Simulation summary

bilayer of α-In2Se3 (fourfold side down) on α-In2Se3 (fourfold side up) midway between AcBbA BcCaB and AcBbA CaAbC stacking, stacking listed bottom to top, anions in uppercase; r²SCAN+rVV10 (remark: not checked against measurements; a layer's own planes slip at some shifts, so it may keep its form only by symmetry); energy referenced to the AcBbA BcCaB stacking sequence: 19.93 meV per unit cell; perpendicular distance between facing atomic planes of neighbouring layers: 3.273 Å